First-principles data

DFT-HSE06 gives CaZn$_{2}$GaAl(100) (space group Imm2) (6.1 Å thick) a theoretical band gap of 0.00 eV.
DFT-HSE06 predicts that MgSc$_{2}$Ni(110) (space group P4/mmm) (6.8 Å thick) has a theoretical band gap of 0.00 eV.
DFT-HSE06 predicts that Li$_{2}$MgTiO$_{4}$(100) (space group I$\bar{4}$m2) (4.0 Å thick) has a theoretical band gap of 5.43 eV.
DFT-HSE06 predicts that monoclinic ordered Al₀.₂In₀.₂Ga₀.₆P (space group Cm) has a theoretical band gap of 2.24 eV.
HISS gives MoCu$_{4}$(110) (space group I4/mmm) (7.2 Å thick) a theoretical band gap of 0.00 eV.
As measured, YFeO3 (Pnma) has a band gap of 2.6 eV. DFT-HSE06 gives orthorhombic yttrium orthoferrite (remark: doubtful: the run may have ended in a false, metastable or unconverged electronic or spin state) a theoretical band gap of 0.69 eV.
DFT-HSE06 gives Y$_{4}$InSe$_{2}$S (space group I4/mmm) a theoretical band gap of 0.00 eV.
DFT-HSE06 gives L12 TiPd$_{3}$ (space group Pm$\bar{3}$m) a theoretical band gap of 0.00 eV.
DFT-HSE06 gives the (100) surface of Cs2MgBr4 (space group I4/mmm) (13.4 Å film) a theoretical band gap of 4.36 eV.
SCAN gives Pb$_{4}$STe$_{3}$ (space group P4/mmm) a theoretical band gap of 0.36 eV.
DFT-HSE06 predicts that LiCdHgGaTe$_{4}$ (space group I$\bar{4}$) has a theoretical band gap of 1.63 eV.
DFT-HSE06 gives ZrPd$_{2}$Cu(100) (space group Pmmn) (9.1 Å thick) a theoretical band gap of 0.00 eV.
DFT-HSE06 gives AuAg$_{2}$In$_{2}$ (space group Fmm2) a theoretical band gap of 0.00 eV.
DFT-HSE06 gives CsNaSb (space group I4/mmm) a theoretical band gap of 0.45 eV.
DFT-HSE06 gives the (010) surface of Fe2Nb2O7 (space group C2/m) (12.1 Å film) a theoretical band gap of 2.46 eV.
r²SCAN+SOC gives LaAu$_{2}$Zn$_{2}$(100) (space group I4/mmm) (8.2 Å thick) a theoretical band gap of 0.00 eV.